Computed values

[r²SCAN] orthorhombic CaMg14Ga (Amm2, #38): electrons outside the atoms per formula unit = 0.40
[r²SCAN] tetragonal MgZrSb (P4/nmm, #129): electrons outside the atoms per formula unit = 0.07
[r2SCAN+rVV10] orthorhombic LaMg2Bi2 (Cmcm, #63): electrons outside the atoms per formula unit = 0.14
[r²SCAN] tetragonal Ti4Pd4Au (I4/mmm, #139): electrons outside the atoms per formula unit = 0.22